{"formula": "TiN(111), with a full layer of O in the places of the next N, and H on one O in three", "case": "C atom (bonded to 3 H and O; one of 4 alike) of intact adsorbed Hf(OMe)4, coverage 1.08 per nm²", "xc": "r²SCAN ΔSCF on r²SCAN+rVV10 geometries", "remark": "its lab check passed, but had no case like this; an idealized termination; the hole is probably overscreened in this small cell", "C 1s core-electron binding energy (CEBE) from E_F on a scale anchored to one measured line [eV]": 287.65}
{"formula": "F on O's site in amorphous Ga-Zn oxide (Ga:Zn = 1:2)", "case": "at an O site originally bonded to Zn at 1.96 Å, Zn at 1.97 Å, Zn at 1.99 Å, Zn at 2.00 Å, Fermi level at the conduction band minimum, against ½F2 and ½O2", "xc": "HISS", "remark": "a learned potential made the glass; not checked against measurements; one site in one model", "E_f (q = +1) [eV]": -0.07, "E_f (q = -1) [eV]": 0.11}
{"formula": "gas-phase reaction HCOOH → CO2 + H2", "xc": "ωB97M-V//PBE0-D3(BJ)", "remark": "this method missed its lab check on main-group barriers", "ΔH‡_298 (single step) [kJ/mol]": 286.3}
{"formula": "CN adlayer/MoSi2(10-11) (hexagonal phase, Si-terminated)", "case": "1.07 nm² surface supercell", "xc": "r²SCAN+rVV10//rev-vdW-DF2", "remark": "not checked against measurements; the surface itself rearranges; may be too high, as it was run without spin; may be far too high, as forms that rebuild the surface were set aside", "mean energy of formation per adspecies at a surface density of 14.1 nm⁻², relative to CH4(g), NH3(g) and H2(g) [eV]": 3.04}
{"formula": "protonolysis reaction AlH(CH3)2(g) + N2H4(g) → AlH(NH2NH)(CH3)(g) + CH4(g)", "xc": "ωB97X-D3(BJ)", "entropy of reaction at 298 K and 1 bar [J/(mol K)]": -37.2, "zero-point vibrational energy contribution to the heat of reaction [kJ/mol]": 0.1}
{"formula": "the gas-phase oxidative addition WCp2 + HCl → WHCp2Cl", "xc": "transition-state theory with Eckart tunneling on PBE0-D3(BJ)//ωB97X-D3(BJ)", "remark": "the same calculation in ωB97M-V missed its lab check on rates; needs a change of spin, so may be far slower; overstated, as the saddle lies below the reactants; may be far slower at low pressure; strong spin-orbit coupling is left out", "log₁₀ k_∞ at 100 °C (triplet PES, k_∞ in cm³ molec⁻¹ s⁻¹)": -10.2, "log₁₀ k_∞ at 200 °C (triplet PES, k_∞ in cm³ molec⁻¹ s⁻¹)": -10.8, "log₁₀ k_∞ at 300 °C (triplet PES, k_∞ in cm³ molec⁻¹ s⁻¹)": -11.2, "log₁₀ k_∞ at 400 °C (triplet PES, k_∞ in cm³ molec⁻¹ s⁻¹)": -11.4}
{"formula": "wurtzite gallium nitride", "sg": "No. 186", "case": "(H_i–Li_Ga) defect complex, charge -1, C3v symmetry, local vibrational mode: the 6th highest of 6, in a phonon gap", "xc": "r2SCAN", "remark": "its lab check passed, but had no case like this", "harmonic wavenumber [cm⁻¹]": 393}
{"formula": "N vacancy near the interface of pseudomorphic Al0.25Ga0.75N on GaN(0001)", "case": "1.6 Å into the Al0.25Ga0.75N from interface 2, the N face, (000-1), of GaN against Al0.25Ga0.75N, at a site bonded to 1 Al + 3 Ga", "xc": "HSE06", "remark": "one site in one model; this method missed its lab check", "Fermi level position above the Al0.25Ga0.75N VBM where the stable charge state changes between +1 and 0 [eV]": 3.35, "depth of the (+1/0) level below the Al0.25Ga0.75N conduction band minimum [eV]": 0.37}